Computed values

| Compound | Theory | Nearest surface N distance from adsorbate Ti [Å] | Shortest adsorbate-surface Ti-Ti bond length [Å] | Nearest surface Ti distance from adsorbate F [Å] | Nearest surface Ti distance from adsorbate N [Å] | r<sub>max</sub>(Ti–F), adsorbate-internal bonds [Å] | d_Ti–N of the adsorbed species [Å] |
|---|---|---|---|---|---|---|---|
| Ti(NH)F<sub>3</sub> on the N/Ti-terminated (100) surface of TiN | rev-vdW-DF2 | 1.91 | 2.81 | 2.06 | 2.04 | 2.04 | 1.84 |